Simulation summary

When the O atom (of those within 4 Å) whose 1s level changes most at an O vacancy (charge 0) in a-InGaZnO₄ (low density, 5.53 g/cc) is calculated with DFT (r2SCAN) (remark: such values missed their lab check; a learned potential made the glass; some sites may ionize in a larger cell; some sites include a lasting rearrangement of the glass), the ¹⁷O C_Q magnitude (mean of 31 sites) is 4.35 MHz, the smallest absolute ¹⁷O NQCC (C_Q) of 31 oxygen sites is 2.08 MHz, the ¹⁷O C_Q magnitude (max of 31 sites) is 6.20 MHz, the spread (1 s.d.) in the absolute value of the nuclear quadrupole coupling constant C_Q of ¹⁷O among 31 sites is 0.96 MHz, the mean absolute ¹⁷O NQCC (C_Q) for the 5 sites with a first coordination shell of 2 Ga and 1 Zn is 4.96 MHz and the mean absolute ¹⁷O NQCC (C_Q) for the 4 sites with a first coordination shell of 2 In and 1 Ga is 4.69 MHz.